First-principles data

Within r2SCAN + spin-orbit coupling, mobile electrons in Td-WTe2 (remark: The undoped crystal's own electrons and holes change the coefficient by 10 μV/K or more up to 10²⁰ per cm³ at 300 K, up to 10²⁰ at 600 K and up to 10²¹ at 900 K, and the second set's often at heavier doping and lower temperature too. Those values hang on the overlap, and on giving electrons and holes the same relaxation time. r2SCAN can close a real gap. HSE06 gives these bands no gap) is found to have a thermopower at 600 K for a doping level of 1e+18 cm⁻³ of -33 μV/K, a thermopower at 600 K for a doping level of 1e+19 cm⁻³ of -36 μV/K, a thermopower at 600 K for a doping level of 1e+20 cm⁻³ of -56 μV/K and a thermopower at 600 K for a doping level of 1e+21 cm⁻³ of -55 μV/K.
chalcopyrite ZnGeP2 in I-42d was studied in r2SCAN + spin-orbit coupling, where its intrinsic S at T = 900 K (DOS scattering model) equals 183 μV/K.